Calculations on the (110) surface of ZrTaRu2SbTe (P-4m2) with r2SCAN meta-GGA yield a surface energy γ of 1.92 J m⁻².
Calculations on the (100) surface of Sc6Al2N (Fm-3m) with r2SCAN meta-GGA yield a surface energy γ of 1.35 J m⁻².
With r2SCAN+rVV10, we obtain for a (102)-oriented surface of orthorhombic Rb2MoS4 (Pnma) a surface energy γ of 0.26 J m⁻².
Calculations on a (01-13)-oriented surface of trigonal Ga11Al12Ge2As23 (P3m1) with r2SCAN meta-GGA (remark: may be polar) yield a surface energy γ of 0.89 J m⁻².
Calculations on the (110) surface of BaCrO4 (Pnma) (no spin) with r2SCAN+U yield a surface energy γ of 0.45 J m⁻².
Calculations on the (10-11) surface of Co3NiSi4 (R3) (no spin) with r2SCAN meta-GGA yield a surface energy γ of 1.70 J m⁻².
With r2SCAN+rVV10, we obtain for the (010) surface of PtRuP8F24 (C2) (remark: perhaps lowered by a distortion) a surface energy γ of 0.09 J m⁻².
With r2SCAN+rVV10, we obtain for a (111)-oriented surface of monoclinic GdSb8(BF3)2(BF4)5F38 (Cm) (remark: perhaps lowered by a distortion) a surface energy γ of 0.20 J m⁻².
With r2SCAN meta-GGA, we obtain for a (100)-oriented surface of tetragonal Ta2Co2GeSi (P-4m2) (without spin polarization) (remark: may be polar) a surface energy γ of 2.93 J m⁻².
With r2SCAN meta-GGA, we obtain for a (100)-oriented surface of orthorhombic TaGaSi (Fdd2) a surface energy γ of 2.12 J m⁻².
With r2SCAN meta-GGA, we obtain for a (10-12)-oriented surface of hexagonal LaY2Ag3F12 (P-6) a surface energy γ of 0.61 J m⁻².
With r2SCAN meta-GGA, we obtain for a (111)-oriented surface of monoclinic V3Ni10Al (C2/m) a surface energy γ of 2.43 J m⁻².
With r2SCAN meta-GGA, we obtain for a (021)-oriented surface of monoclinic Zr5Ge3O16 (C2) a surface energy γ of 1.27 J m⁻².
Calculations on a (111)-oriented surface of tetragonal Ca3O(CO4) (I4/mcm) with r2SCAN meta-GGA yield a surface energy γ of 0.95 J m⁻².
With r2SCAN meta-GGA, we obtain for a (0001)-oriented surface of hexagonal CrV2MoN5 (P63mc) a surface energy γ of 1.80 J m⁻².
With r2SCAN meta-GGA, we obtain for a (001)-oriented surface of tetragonal Bi2ZnO4 (P4/ncc) a surface energy γ of 0.40 J m⁻².